Computed values

Within r2SCAN+U, Ba<sub>8</sub>Y<sub>4</sub>CuW<sub>3</sub>O<sub>24</sub> (I4/mmm, No. 139) is found to have a volume of 15.0 Å³ per atom.
Within r2SCAN, AlVO<sub>4</sub> (Cmcm, No. 63) is found to have a volume of 10.8 Å³ per atom.